| Crystal | Symmetry | System | Functional | Remark | Result |
|---|---|---|---|---|---|
| B2 VRu | Pm-3m | Lu substituting for V, 1 in 16 | LDA | doubtful: it includes the strain energy of another functional's geometry | ΔE_sub 0.04 eV |
| Sn₂IrRhBa | P4/nmm, no. 129 | Ag substitutional on Rh (Ag(Rh)), with 25% silver | r²SCAN | - | cell length a 4.714 angstrom; lattice parameter c 10.68 angstrom; doped-site bond distance d_avg, averaged over the 4 nearest neighbours 2.780 angstrom; relative variation of the volume per atom 1.738 % |
| Co₂FeGe₂ | Pmma, no. 51 | - | optB86b-vdW | - | D(E) averaged from about 0.4 eV below to about 0.4 eV above EF 0.884 states/eV per atom; spin polarization around the Fermi energy -30.23 %; maximum atom-resolved spin moment 2.115 μ_B |
| face-centered cubic zirconium | - | substitutional W impurity (W(Zr)), on 1 of 27 sublattice sites | HSE03 | - | D(E) averaged from about 0.4 eV below to about 0.4 eV above EF 1.273 states/eV per atom |